{"formula": "diamond cubic Si", "sg": "Fd-3m", "case": "Au on Si's site next to In on Si's site, charge -1, spin 1/2, about Cs symmetry, nucleus: Si with 4 Si at 2.36 Å, 3.82 Å from the atom with the most spin, mean of 2 alike", "xc": "r2SCAN on HSE06 geometries", "remark": "the isotropic part lacks core polarization", "isotropic ²⁹Si hyperfine coupling a [MHz]": -25.6, "axial ²⁹Si hyperfine coupling b (A∥ = a + 2b) [MHz]": -3.90}
{"formula": "aqueous conversion of [Mn(H3SiO4)(OH)(H2O)4] (octahedral, sextet, ligand bound by 1 O, protonated at O ×3) to [Mn(H3SiO4)(OH)(H2O)3] (trigonal bipyramidal, sextet, ligand bound by 1 O, protonated at O ×3)", "case": "balanced by liquid water; ligand, in any protonation state: silicate", "xc": "PBE0-D3(BJ)/SMD//B3LYP-D4 with no outer waters", "remark": "not checked against measurements", "standard Gibbs energy change at 25 °C [kJ/mol]": -2.8}
{"formula": "reaction Ir(EtCp)(chd)* → Ir(chd)* + (EtCp)* on Ir(111) precovered with 7.4 O per nm²", "case": "1.61 nm² cell, chd: 1,3-cyclohexadiene", "xc": "harmonic transition-state theory on r2SCAN+rVV10//rev-vdW-DF2", "remark": "the same calculation in rev-vdW-DF2 missed its lab check on clean surfaces' barriers; includes a transfer of charge that depends on the cell, and is probably overstated; an adsorbed state may be short-lived; only an estimate, as no saddle converged; may be too fast, as any rise to the separated fragments isn't counted", "log10 of the forward rate constant in s⁻¹ (200 °C)": 5.5, "log10 of the forward rate constant in s⁻¹ (300 °C)": 6.5, "log10 of the forward rate constant in s⁻¹ (400 °C)": 7.2}
{"formula": "dissociation step Rh(CH2CHCH2)3(ad) → Rh(CH2CHCH2)2(ad) + CH2CHCH2(ad) on Rh(111) precovered with 3.2 × 10¹⁴ CH2CHCH2/cm²", "case": "A = 1.57 nm²", "xc": "rev-vdW-DF2", "remark": "this method missed its lab check on clean surfaces' barriers; only an estimate, as no saddle converged", "activation barrier from the adsorbed reactant [eV]": 0.95, "energy of the transition state relative to the gas-phase reactant [eV]": 0.51}
{"formula": "non-crystalline In–Ga–Zn oxide with [In]:[Ga]:[Zn] = 1:4:1", "case": "O atom (bonded to 1 In and 2 Ga; 3.98 Å from the defect) at interstitial H (charge -1; as H on metal; nearest metals In at 1.8 Å, In at 3.0 Å, Ga at 3.1 Å, Ga at 3.2 Å and Ga at 3.2 Å)", "xc": "r2SCAN meta-GGA", "remark": "such values missed their lab check; a learned potential made the glass; usually not the lowest form at this charge; includes a lasting rearrangement of the glass", "quadrupole coupling C_Q of ¹⁷O [MHz]": 6.68, "field-gradient asymmetry η": 0.13}
{"formula": "corundum (aluminum(III) oxide)", "case": "Ca–vacancy complex (Ca_Al–V_Al), charge -3, spin 1/2, about C1 symmetry, nucleus: Al with 6 O at 1.79 to 1.99 Å, 1.79 Å from the atom with the most spin", "xc": "PBEsol on HSE06 geometries", "remark": "the isotropic part lacks core polarization", "isotropic ²⁷Al hyperfine coupling a [MHz]": -15.6, "axial ²⁷Al hyperfine coupling b (A∥ = a + 2b) [MHz]": 1.21}
{"formula": "N replacing O near the interface of an amorphous Al2O3 layer on amorphous InGa3Zn2O8", "case": "at a depth of 1.2 Å in amorphous Al2O3 from interface 1, with 2 Al and 1 Ga nearest neighbors", "xc": "HSE06 hybrid DFT", "remark": "one site in one model", "net spin moment (charge state +1) [μB]": 0.00, "length of the N atom's shortest bond, to O (charge state +1) [Å]": 1.492, "intrinsic atomic orbital (IAO) charge of the N atom (charge state +1) [e]": -0.69}
{"formula": "monoclinic HfO2(001) on amorphous SiO2", "case": "Si atom (bonded to 4 O at 1.58 to 1.79 Å; 2.3 Å from the defect's centre; 6.2 Å into the amorphous SiO2 from the other interface) at an O vacancy (charge +2; 6.2 Å into the amorphous SiO2 from the interface) in a stack", "xc": "PBEsol ΔSCF on HSE06 geometries", "remark": "atoms' shifts narrowly missed their lab check; one small model of the interface; includes a wider rearrangement of the stack; not converged with the cell's size; the frozen core made Si's shifts 12% too large in test molecules", "core-level Si 2p binding-energy shift (relative to the mean line inside the amorphous SiO2 without the defect) [eV]": 1.37, "initial-state part of the Si 2p shift (relative to the mean line inside the amorphous SiO2 without the defect) [eV]": 1.52, "final-state (screening) part of the Si 2p shift (relative to the mean line inside the amorphous SiO2 without the defect) [eV]": -0.15}
{"formula": "cubic gallium(III) antimonide", "case": "Bi atom occupying a Ga lattice site (Bi_Ga)", "xc": "DD-RSH-CAM", "remark": "an unsure finite-size correction; spin-orbit coupling matters here, and is left out; a charge may not be stable", "transition level above valence band (+2/+1) [eV]": 0.08, "transition level below conduction band (+2/+1) [eV]": 0.93}
{"formula": "Bi adatom at a close-packed Mo(110) step", "xc": "transition-state theory on r2SCAN+rVV10", "remark": "this method missed its lab check on barriers; the slab's magnetism may be an artefact", "rate per path of hopping on the terrace (25 °C) [s⁻¹]": 980, "rate per path of hopping on the terrace (100 °C) [s⁻¹]": 67000, "rate per path of hopping on the terrace (250 °C) [s⁻¹]": 8.3e+06, "rate per path of hopping on the terrace (400 °C) [s⁻¹]": 1.2e+08}
{"formula": "N replacing O near the interface of an amorphous SiO2 layer on amorphous InGaZnO4", "case": "layer: amorphous SiO2, distance from interface 1: 5.5 Å, bonded atoms: 2 Si", "xc": "r2SCAN meta-GGA", "remark": "one site in one model; not converged with the cell's size; the same calculation in HSE06 missed its lab check", "transition level above valence band of amorphous InGaZnO4 (+2/0) [eV]": 0.38}
{"formula": "ZrO2(-111) (monoclinic, clean surface)", "case": "surface Zr atom (bonded to 6 O, and to C of the adsorbate; 0.7 Å below the adsorbate-free surface's top heavy atom; one of 2 alike) beside the adsorbed product of the step ZnEt* → Zn* + Et* (earlier: ZnEt2 dissociates at its bond to Et), adsorbed at a surface density of 0.75 × 10¹⁴ per cm²", "xc": "r2SCAN ΔSCF on r2SCAN+rVV10 geometries", "remark": "its lab check passed, but had no case like this; its calibration, in a metal, may not carry over; the product may have lower forms; less sure for a transition metal in a compound", "core-level Zr 3d5/2 binding energy (from the vacuum level of the adsorbate-free surface, calibrated to one measured line) [eV]": 186.28}